| formula | space group | case | method | remark | result |
|---|---|---|---|---|---|
| HfSiO4 | I41/amd | pair made of an O monovacancy and a F dopant on an O site, energetically preferred configuration in each charge state | DFT-r2SCAN | not checked against measurements | min eig(Pij), elastic dipole tensor, q = +1, EF − E_VBM = 0 (positive for expansion) -8.8 eV; middle eigenvalue of the elastic dipole tensor, charge state +1, EF at the valence band maximum (positive for lattice expansion) -3.6 eV; highest principal component of the elastic dipole tensor, P_max (charge state +1, Fermi level at the valence band maximum, positive for expansion of the host) -0.3 eV |
| monoclinic HfO2 | - | pair made of an O monovacancy and a F dopant on an O site, energetically preferred configuration in each charge state | DFT-HSE06 | the pair may not be bound; not checked against measurements | min eig(Pij), elastic dipole tensor, q = +3, EF − E_VBM = 0 (positive for expansion) -4.4 eV; middle eigenvalue of the elastic dipole tensor, charge state +3, EF at the valence band maximum (positive for lattice expansion) 5.8 eV; highest principal component of the elastic dipole tensor, P_max (charge state +3, Fermi level at the valence band maximum, positive for expansion of the host) 8.9 eV |
| HfZrO4 | Pc | interstitial O next to interstitial O, an ordered alloy, in its lowest form at each charge | DFT-r2SCAN | not checked against measurements | min eig(Pij), elastic dipole tensor, q = +2, EF − E_VBM = 0 (positive for expansion) 12.6 eV; middle eigenvalue of the elastic dipole tensor, charge state +2, EF at the valence band maximum (positive for lattice expansion) 22.6 eV; highest principal component of the elastic dipole tensor, P_max (charge state +2, Fermi level at the valence band maximum, positive for expansion of the host) 34.7 eV |
| 4H-SiC | - | pair made of interstitial O and interstitial H, energetically preferred configuration in each charge state | DD-r2SCAN | not checked against measurements | min eig(Pij), elastic dipole tensor, q = +1, EF − E_VBM = 0 (positive for expansion) 5.5 eV; middle eigenvalue of the elastic dipole tensor, charge state +1, EF at the valence band maximum (positive for lattice expansion) 12.0 eV; highest principal component of the elastic dipole tensor, P_max (charge state +1, Fermi level at the valence band maximum, positive for expansion of the host) 32.2 eV |
| hcp Ru | P63/mmc | Pt on Ru's site next to a vacancy of Ru, in the lowest form on its migration path | DFT-r2SCAN | a rival form or path lies close; the same calculation in PBEsol missed its lab check | P_min, lowest principal value of the elastic dipole tensor Pij (P > 0 for expansion) -5.8 eV; median of the three elastic dipole tensor eigenvalues (positive when the crystal tends to expand) -5.4 eV; highest principal component of the elastic dipole tensor, P_max (positive for expansion of the host) -4.8 eV |
| alpha-quartz SiO2 | P3221 | interstitial H, energetically preferred configuration in each charge state | DFT-r2SCAN | not checked against measurements | min eig(Pij), elastic dipole tensor, q = +1, EF − E_VBM = 0 (positive for expansion) -1.5 eV; middle eigenvalue of the elastic dipole tensor, charge state +1, EF at the valence band maximum (positive for lattice expansion) 0.2 eV; highest principal component of the elastic dipole tensor, P_max (charge state +1, Fermi level at the valence band maximum, positive for expansion of the host) 0.7 eV |
| α-Al2O3 | - | Al monovacancy, energetically preferred configuration in each charge state | HSEsol | the supercell may bias an open shell's anisotropy; not checked against measurements | min eig(Pij), elastic dipole tensor, q = -2, EF − E_VBM = 0 (positive for expansion) 0.3 eV; middle eigenvalue of the elastic dipole tensor, charge state -2, EF at the valence band maximum (positive for lattice expansion) 10.7 eV; highest principal component of the elastic dipole tensor, P_max (charge state -2, Fermi level at the valence band maximum, positive for expansion of the host) 13.1 eV |
| anatase TiO2 | - | pair made of a Ti monovacancy and a Si dopant on a Ti site, in the lowest-lying minimum on its diffusion path | DFT-r2SCAN | a rival form or path lies close; not checked against measurements | min eig(Pij), elastic dipole tensor, q = -4, EF − E_VBM = 0 (positive for expansion) -11.3 eV; middle eigenvalue of the elastic dipole tensor, charge state -4, EF at the valence band maximum (positive for lattice expansion) 2.8 eV; highest principal component of the elastic dipole tensor, P_max (charge state -4, Fermi level at the valence band maximum, positive for expansion of the host) 5.4 eV |